Computed values

[DFT (PBEsol)] ordered Ge₀.₅Si₂.₅N₄ (Pm, No. 6), neutral N monovacancy (V_N) (site 2 of 8), 28 atoms/cell: net spin moment of the cell = 0.957 μB, largest spin moment on one atom = 0.196 μB